Simulation summary

At the DD-PBE0 on HSE06 geometries level, the Sn-Ti pair (SnHf–TiHf) in monoclinic hafnium dioxide (defect charge -1, electron spin 1/2, point symmetry ~C1) shows a summed spin population Σρ(Hf) of 0.02 electrons, a summed spin population Σρ(O) of 0.08 electrons, a summed spin population Σρ(Sn) of 0.00 electrons and a summed spin population Σρ(Ti) of 0.90 electrons.
At the r²SCAN+rVV10 level, RuCp2 adsorbed on fluorinated α-Al2O3(1-102), with 8.2 terminal F and 8.2 bridging F per nm² (molecularly adsorbed at 0.82 per nm²) (remark: the clean slab may have lower forms; the surface is metastable, as it has a lower form; a bond of the surface opens) shows a shortest Ru-Al bond length between adsorbate and surface of 2.47 Å, a largest change in ruthenium-carbon bond length on adsorption of 0.067 Å and a maximum adsorption-induced C–C bond length change of -0.018 Å.
At the r²SCAN level, interstitial O at the coincidence interface of Si-terminated NiSi2(111) with O-terminated α-quartz SiO2(0001) (one impurity atom per 0.88 nm², near-coincidence match of 7:4 surface cells, in-plane rotation 19.1°, misfit accommodated by straining SiO2 2.4% and 2.4%) (remark: not checked against measurements; an idealized interface, with no sites tried inside the SiO2; the partner has distorted; may depend strongly on the coverage) shows a segregation energy of the most favorable segregation site, with respect to an interstitial site in bulk NiSi2 (negative for binding) of -3.68 eV.
According to r²SCAN with semicore states, an In atom (bonded to 6 O at 2.10 to 2.49 Å) in amorphous-phase In2O3 (no defects, quench #5) (remark: such values missed their lab check, which had only other elements; a learned potential made the glass) has a quadrupole coupling constant C_Q of ¹¹⁵In of -184 MHz.
According to rev-vdW-DF2, the reaction Pt(acac)2(g) + 3/4 CH3CH(CH3)OH(g) → Pt(s) + 7/4 Hacac(g) + 3/4 CH3C(CH3)O(g) + 3/8 C2H4(g) + 1/2 CO(g) (Hacac: acetylacetone (enol), acac: acetylacetonate) (remark: this method missed its lab check, putting depositions too far uphill) has a ΔE_el for the reaction of -0.17 eV, a free energy of reaction, ΔG_r, at 200 °C and a partial pressure of 1 bar for each gas of -1.77 eV, a free energy of reaction, ΔG_r, at 300 °C and a partial pressure of 1 bar for each gas of -2.06 eV and a free energy of reaction, ΔG_r, at 400 °C and a partial pressure of 1 bar for each gas of -2.35 eV.
At the PBEsol ΔSCF on r²SCAN+rVV10 geometries level, a surface O atom (bonded to 4 La; 1.1 Å below the adsorbate-free surface's top heavy atom) beside reacted SiH2I2 (split into H2ISi (on La and O) and I (on La)) on La2O3(0001) (hexagonal phase, clean surface) (adsorption density 0.83 nm⁻²) (remark: its lab check passed, but had no case like this; other products may be lower; a little less sure, as it converged slowly) shows an O 1s core-level binding energy (CLBE, from the surface's pre-adsorption vacuum level, aligned to one measured peak) of 533.13 eV.
According to PBE0-D3(BJ) on r²SCAN+rVV10 geometries, the reaction Ge-Ge + CH3OH → Ge-OCH3 + H-Ge of one molecule with one Ge-Ge bond in vitreous GeSe (one typical site, d(Ge–Ge) = 2.72 Å, attacked Ge bound to 2 Se + 1 Ge, leaving Ge to 2 Se + 2 Ge, ∠(attacked–leaving–neighbor) = 114°, 115°, 127°) (remark: barely checked against measurements; a learned potential made the glass; probably about 0.2 eV too low, to judge by coupled cluster on molecules; includes a lasting rearrangement of the glass) has a transition-state energy relative to the gas-phase molecule and pristine glass of 2.09 eV.
According to RPBE//rev-vdW-DF2, conversion of adsorbed Mo((CH3)3CN)2(N(CH3)2)2 into Mo(CH3C(CH2)(CH3)N)((CH3)3CN)(N(CH3)2)2* plus adsorbed H on Mo(321), NH precoverage 9.0 nm⁻² (1.67 nm² of surface per periodic cell) (remark: the barrier may be far too high, as the path may not begin at the reactant's lowest pose; the search may have missed a lower arrangement of the layer; the clean surface was searched harder than the layer; it binds differently on the clean surface) has a change in transition-state energy from the clean surface, with both energies relative to the gas of 2.57 eV.
According to optB88-vdW//rev-vdW-DF2, the reaction Ni(acac)* → Ni* + acac* on Al-terminated NiAl(100) (acac: acetylacetonate) (remark: the same calculation in rev-vdW-DF2 missed its lab check; the saddle is mainly another motion than the bond's breaking) has an intrinsic activation energy of the surface step, from the adsorbed reactant of 0.23 eV.
According to rev-vdW-DF2, the band of the bend of CH bonded to two C and Hf (the 5th highest in wavenumber of 6 such; 2 modes per cell) at the reacting site before the step O-H* + (O)2Hf(C5H5)(NMe2)* → (O)3Hf(C5H5)* + HNMe2 (earlier: HfCp(NMe2)3 binds at O-H and loses NMe2 as HNMe2, then the grafted group loses NMe2 as HNMe2 to another O-H) on a-SiO2 (4.1 OH/nm²) (cell covering 1.5 square nanometres) (remark: such values missed their lab check in r2SCAN+rVV10; one small patch, and a learned potential made the glass) has an intensity-weighted average harmonic wavenumber of 896 cm-1.
At the r²SCAN level, an O atom (bonded to 3 In and 1 Zn; 3.91 Å from the defect) at interstitial H (charge +1; as a hydroxyl; nearest metals In at 2.4 Å, In at 2.4 Å, Ga at 2.4 Å, Zn at 2.6 Å and Zn at 3.2 Å) in a-InGaZnO (In:Ga:Zn = 3:1:2) (remark: not checked against measurements; a learned potential made the glass; without the cell's charged background, about 0.2 eV higher per unit of positive charge; with the core hole its sign may differ) shows an initial-state O 1s core-level shift (CLS) from the mean O binding energy in the defect-free film of 0.28 eV and a ΔE_B(O 1s, initial state) with respect to the same site in the defect-free cell of 0.12 eV.
According to HSE06, the F-P pair (FO–PSi) in sinoite (disilicon dinitride oxide) (charge -1, spin 1/2, about C1 symmetry, nucleus: Si with 1 O at 1.63 Å and 3 N at 1.70 to 1.73 Å, 4.7 Å from the atom with the most spin) (remark: this charge is never the stable one) has a spin-up minus spin-down electron count in the atom's Voronoi cell of 0.011 electrons, a N_s↑ − N_s↓ in the atom's PAW sphere of 0.005 electrons, a local p-channel spin population (PAW-sphere projection) of 0.006 electrons and an atomic d spin population ρ_d (PAW sphere) of 0.001 electrons.
At the optB88-vdW//rev-vdW-DF2 level, the surface reaction AlH(CH3)2Cl* → AlH(CH3)2* + Cl* over η2-CuAl(001) (Al/Cu termination, b < c < a setting) (remark: this method puts whole depositions too far uphill) shows a surface reaction energy ΔE, each adsorbate in its own cell of 0.05 eV.
According to HSE06 on r²SCAN+rVV10 geometries, a substrate-free Hf0.5Zr0.5O2 film 8 cation layers thick, cut parallel to the (100) plane of the tetragonal P42/nmc crystal (hkl referred to a 3.6×3.6×5.2 Å cell, Hf/Zr alternating planes, each face with 1 × (2 N for 3 O) per 37 Å²) (remark: not checked against measurements; it may have no barrier to the lower form; only metastable) has a surface energy (mean of both faces, relative to the crystal and free NH3 and H2O at 0 K) of 3.23 J/m2, an energy with respect to the bulk monoclinic (P21/c) phase and isolated NH3 and H2O molecules at 0 K of 1059.5 meV per cation and a magnitude of the vacuum potential step across the slab of 0.24 eV.
At the r²SCAN level, As on Si's site next to Zn on Si's site in diamond cubic Si (Fd-3m) (net spin 1 μB at charge 0 and 0 μB at charge -1) (remark: less sure for a partly filled level; depends on the cell's size) shows a ΔQ (0/-1) of 0.64 amu^½ Å and a max. atomic displacement, 0/-1 of 0.03 Å.
At the TASK level, a C dangling bond (backed by three Si) near the interface of SiO2 on the polar faces of 4H-SiC (model 4) (0.9 Å into the 4H-SiC from interface 2, the C face, (000-1), of 4H-SiC against SiO2) (remark: one site in one model; one charge is only metastable; the same calculation in HSE06 failed its lab check) shows a thermodynamic transition level ε(+1/0) relative to the 4H-SiC valence band maximum of -0.36 eV.